TM run on Pt4PdCu4 (space group I4/mmm) finished: average DOS within approximately ±0.2 eV of the Fermi level = 0.688 states/eV per atom
rMS-RPBEl run on RuSiZr (space group Cc), neutral antisite ruthenium on the silicon sublattice (Ru_Si) (next to 6 Ru and 3 Zr), supercell of 36 atoms (remark: doubtful: the average over energy may be far from the value at the Fermi level itself, and can even change the other way) finished: average DOS within approximately ±0.4 eV of the Fermi level = 0.423 states/eV per atom
LDA run on BMn2 (space group I4/mcm) finished: average DOS within approximately ±0.4 eV of the Fermi level = 0.979 states/eV per atom
HSE06 run on ordered Hf0.75Ti0.25S2 (space group P2), tin-for-hafnium substitution (Sn_Hf) (site 2 of 3), 1 of 6 replaced (remark: doubtful: it includes the strain energy of another functional's geometry) finished: substitution energy = 4.28 eV
r²SCAN run on Au3PtY4 (space group Pmm2), zinc-for-gold substitution (Zn_Au) (site 1 of 3), 1 of 12 replaced finished: a-axis lattice constant = 3.764 Å, unit-cell edge length b = 4.607 Å, c lattice constant = 10.78 Å, mean distance between the dopant and its 9 nearest neighbours = 2.976 Å, volume change per atom = -0.127 %
r²SCAN-L run on Ag3Cu3HgPt (space group Pmmm) (remark: doubtful: it includes the strain energy of another functional's geometry) finished: mixing energy relative to PtHg4Cu3 and PtAg4Cu3 in the Pmmm structure = -9.344 meV atom⁻¹
HSE06+D3 run on HfS6SnZr (space group R3), isolated sheet, 2-layer finished: electron affinity = 5.67 eV
GGA-PBEsol run on (001)-oriented BNZr2 surface (space group Cmcm), film 9.5 angstroms in thickness finished: average DOS within approximately ±0.2 eV of the Fermi level = 0.432 states/eV per atom
r²SCAN run on (001)-oriented AlO5Ti2 surface (space group Cmcm), film 19.3 angstroms in thickness finished: average DOS within approximately ±0.2 eV of the Fermi level = 0.484 states/eV per atom
r²SCAN run on CoGeLaN (space group P4/nmm) finished: average DOS within approximately ±0.4 eV of the Fermi level = 0.434 states/eV per atom
r²SCAN run on ordered Cd0.8Zn0.2S (space group I-4), arsenic-for-sulfur substitution (As_S) (next to 4 Cd), 1 of 15 replaced finished: substitution energy = 2.58 eV
HSE06 run on HfZr2Ru3Ge2Si (space group Amm2) finished: calculated band gap E_g = 0.00 eV